Calculated properties

r2SCAN+rVV10 predicts that molybdenum dibromide dioxide in Cm has a volume per atom of 24 Å³ per atom. DFT-r2SCAN gives Na2TiO2 in P-3m1 a calculated energy band gap of 0.0 eV. r2SCAN+U gives CrAlLi2O4 in Pc a largest site-resolved magnetic moment of 2.37 Bohr magnetons, a Js of 0.00 T and a min(E_non-FM) − EFM of -95.1 meV per magnetic atom. r2SCAN+rVV10 gives Bi5Mg7 in R3m a volume per atom of 29 Å³ per atom.